Computed values

Calculations on F on O's site next to Ti on Hf's site in HfO2 (Pca21) (charge +2, spin 1/2, on the O site with 3 Hf at a mean 2.10 Å, about C1 symmetry, nucleus: Hf with 7 O at 2.02 to 2.33 Å, 2.33 Å from the atom with the most spin) with DD-PBE0 on HSE06 geometries (remark: the electron may be partly the host's own) yield a site spin magnetisation (Voronoi-cell integration) of -0.004 electrons.